{"compound": "KDyS2", "space_group": "R-3m", "system": "N on S's site", "method": "r2SCAN+rVV10 with HSE06 band edges", "remark": "4f levels left out", "transition level above valence band (0/-1) [eV]": 0.81, "transition level below conduction band (0/-1) [eV]": 2.41}